{"compound": "tetragonal Ba₄H₄ICl₃", "space_group": "I4mm, #107", "method": "PBEsol+D3(BJ)", "calculated smallest valence-to-conduction band gap at the same k-point [eV]": 3.471}
{"compound": "rhombohedral HfSc₂MgO₆", "space_group": "R-3, #148", "method": "HISS", "calculated smallest valence-to-conduction band gap at the same k-point [eV]": 7.412}
{"compound": "rhombohedral TlBiSe₃", "space_group": "R3m, #160", "system": "on the lattice of BiInSe3", "method": "HSE06+D3(BJ)", "calculated smallest valence-to-conduction band gap at the same k-point [eV]": 1.058}
{"compound": "Sc2InGaN4", "space_group": "P2/m", "system": "+1.6% biaxial strain in the (001) plane", "method": "mBJ", "calculated smallest valence-to-conduction band gap at the same k-point [eV]": 2.747}